Computed values

compound  space group  theory  result
HfMnIrRh  F$\bar{4}$3m  PBEsol+DMFT  highest long-lived on-site d-electron moment in the paramagnetic (PM) phase 4.016 μB; maximum instantaneous local moment of a d shell 4.109 μB
Ni$_{2}$B  I4/mcm  PBEsol+DMFT  highest long-lived on-site d-electron moment in the paramagnetic (PM) phase 0.075 μB; maximum instantaneous local moment of a d shell 1.040 μB; quasiparticle mass enhancement 1.371